the (100) C$_{12}$H$_{10}$Dy$_{2}$O$_{16}$ surface (#2) (outermost layer H, subsurface H, HO (out of DyCHO$_{3}$), O (out of HO), H (out of HO), O, DyCO$_{2}$ (out of DyCHO$_{3}$), H and 2 C) was studied in r2SCAN+rVV10, where its surface energy equals 0.5 J/m2.

Within r2SCAN+rVV10, NpO2F2 (R-3m) is found to have a layer electron affinity of 7.17 eV, a layer thickness between outermost nuclei of 3.46 Å, a layer spacing in the crystal of 5.00 Å and a shortest contact between layers of 2.86 Å.